one Cd atom on a perfect, vacancy-free 1T-TiS$_2$ ML sheet (freestanding), where it lands
functional: r2SCAN+rVV10
remark: the spin state depends on the k-mesh
Hirshfeld atomic spin moment, Cd: 0.58 Bohr magnetons
total spin moment M$_{tot}$: 0.95 Bohr magnetons